Computed values

compound, space group, system, functional, result
Co3Ta, I4/mmm, -, DFT-r2SCAN, electronic density of states near the Fermi level (within about 0.4 eV) 1.058 states/eV per atom
MnTlAsI6, P312, "neutral As_i, 27-atom cell", r2SCAN+rVV10, total magnetic moment per cell 14 μB; largest local spin magnetic moment μ_spin 4.607 μB